TM predicts that a neutral V_Al center (next to 9 Al and 3 Ti) in Ti-Al compound TiAl3 in R-3m, no. 166 (36-atom cell) has a density of states within about 0.4 eV of the Fermi level of 0.605 states/eV per atom. hybrid DFT (HSE06) predicts that a (10-10) film of CrPdP (chromium palladium phosphide) (about 11 Å thick, with Mn for the outermost Cr) has a magnetic moment of 1.18 μB/atom. rVV10 predicts that GeC in P2/m, no. 10 has a volume of 15.6 Å³/atom. DFT (r2SCAN) predicts that the (10-10) facet of ZrIrAs (zirconium iridium arsenide) in P-62m, no. 189 (11.4 Å film) has a density of states within about 0.2 eV of the Fermi level of 0.385 states/eV per atom. rMGGAC gives Al4N3P in Pm a calculated widest gap near the Fermi level of 1.439 eV and a calculated gap between filled and empty levels of 1.439 eV. MACE-MPA-0 (machine-learned potential) gives CoNi4 in I4/m a lowest optical phonon at the zone centre (negative if imaginary) of 179.5 cm⁻¹. rev-vdW-DF2 predicts that the (100) surface of SrMgAu5 in I-4m2 (3.6 Å film) (remark: doubtful: it includes the strain energy of another functional's geometry) has a surface energy of 1.12 J/m2. PET-MAD-S 1.6 (machine-learned potential) predicts that the Sc-Ti-Ir compound ScTi2Ir9 in P4/mmm, no. 123 has a formation energy of -0.75 eV/atom. MACE-MPA-0 (machine-learned potential) gives a Rh_Zn center in Ag2ZnSiO4 in Pc, no. 7 (1 in 4) a substitution energy of 3.70 eV. HSE06+D3(BJ) predicts that a P_S center (site 2 of 3) in MoVS3Se in Pmm2, no. 25 (1 in 12) has a substitution energy of 1.95 eV. DFT-LDA gives ordered In0.5Al0.5As0.5Sb0.5 (11-20) in P3m1, no. 156 (10.8 Å film) an electron affinity of 4.19 eV. DFT-LDA predicts that the (1 0 0) facet of BaNi2Si (barium nickel silicide) in Pmmn, no. 59 (8.0 Å film) (remark: doubtful: it includes the strain energy of another functional's geometry) has a surface energy of 1.32 J/m2.